{"compound": "GaBP2", "space_group": "P-4m2", "system": "at 10 GPa", "method": "SCAN", "average volume per atom [A^3/atom]": 14}
{"compound": "As2Ga3P", "space_group": "Cm", "system": "ε_[001] = +1.2%, uniaxial", "method": "PBE", "longest Ga–neighbour distance in the first coordination sphere [angstrom]": 2.505, "mean transverse normal strain [%]": -0.303}